[r²SCAN] tetragonal Cu6Fe2SnS8 in P-4m2: mean field temperature = 1470 K, Curie Weiss temperature = -1810 K, magnon bandwidth = 179 meV
[r²SCAN] monoclinic KSmP4O12 in C2/c: elastic constant (C44) = 30.3 GPa, elastic constant (C55) = 30.5 GPa, elastic constant (C66) = 25.6 GPa, elastic constant (C15) = -2.3 GPa, elastic constant (C25) = 4.1 GPa, elastic constant (C35) = -0.9 GPa
[r²SCAN] orthorhombic MgPtGe2 in Cmcm: states at Fermi level with spin-orbit coupling = 0.27 per eV per atom
[r2SCAN+rVV10] RbAuPo in Pmma: field gradient Vzz (Rb) = 3.32 ×10²¹ V/m², field gradient's asymmetry (Rb) = 0.52, quadrupole coupling size (Rb) = 10.7 MHz, highest NQR line (Rb) = 5.60 MHz, field gradient Vzz (Po) = -82.8 ×10²¹ V/m², field gradient's asymmetry (Po) = 0.85